Computed values

crystal & theory & γ [J/m2] & potential at the clearing threshold [eV] & mean surface stress τ [N/m] & distance from a phase boundary [eV] & segregation energy E_seg [eV] \\
\hline
Bi in Si(001) under Br at Δμ = −0.52 eV & VASP (PBE) & 0.827 & -0.938 & -0.115 & 0.38 & -2.27 \\